Computed values

We ran HSE on Ba incorporated on the Hf sublattice next to C incorporated on the O sublattice (BaHf–CO) in baddeleyite-type HfO2 (remark: Ba_Hf–C_O(-2) is lower with its parts further apart) and found that its Eb (> 0 is attractive) for (Ba_Hf–C_O)^-2 formed from Ba_Hf^-2 + C_O^0 is 1.51 eV.
When an Al-on-Ta antisite (AlTa) in aluminum tantalum oxide (AlTaO4) (Pbcn, no. 60) (growth conditions giving the lowest defect formation energy) is calculated with r2SCAN with HSE06 band edges (remark: further charges may be stable), the midgap formation energy is 1.36 eV.
When a NiAl(110)/LiAlO2(100) stack is calculated with r2SCAN+rVV10 (remark: this method failed a lab check: a work of adhesion's change between two substrates), the work of interfacial separation per unit area is 0.75 J/m^2 and the metal–substrate work of adhesion Wa (not exceeding 2σ_metal) is 0.75 J/m^2.
When gold-197 Mössbauer spectra of strontium palladium gold germanide (Sr3Pd2Au2Ge4) (Immm, no. 71) is calculated with r²SCAN, the quadrupolar splitting for Au is 3.86 mm/s, the main component Vzz of the EFG tensor at Au is 35.9 ×10²¹ V/m² and the quadrupole asymmetry parameter for gold is 0.29.
When lanthanum gold telluride (La2AuTe) (Cmcm, no. 63) is calculated with r2SCAN+rVV10, the main component Vzz of the EFG tensor at Au is 14.3 ×10²¹ V/m², the quadrupole asymmetry parameter for gold is 0.17, the magnitude of the Au quadrupole coupling constant is 189 MHz and the maximum gold nuclear quadrupole resonance (NQR) frequency is 94.8 MHz.
We ran r2SCAN with HSE06 band edges on a N-on-O antisite (NO) in Sr3P6O6N8 (P-3, no. 147) (chemical potentials set by the host's decomposition products) and found that its E_f(q = 0, EF = E_VBM) is 2.51 eV and its E_f(q = -1, EF = E_VBM) is 3.86 eV.
When CaTaSbO6 (P-31c, no. 163) is calculated with r²SCAN, the electron Fröhlich parameter αe is 3.16 and the Eb (electron polaron) is 217 meV.
When the La-Pt-Al compound La5Pt2Al3 (Cmcm, no. 63) is calculated with r²SCAN, the main component Vzz of the EFG tensor at Pt is 46.4 ×10²¹ V/m² and the quadrupole asymmetry parameter for platinum is 0.04.